DFT results

DFT (r2SCAN) gives the recoil ejection of MgCl from the surface of initially bare MgO(100), with O replaced by 2 Cl at 5.7 per nm² (kick along the outward normal to the group MgCl as a whole with ligands that it shared with its neighbours, which has 5 Mg-Cl and 1 Cl-Mg bonds to the surface and whose Mg lies 1.42 Å below the highest atom, 1.41 nm² cell at 0 K) an avg. Bader charge (bonded Mg neighbors, pre-kick) of 1.68 e.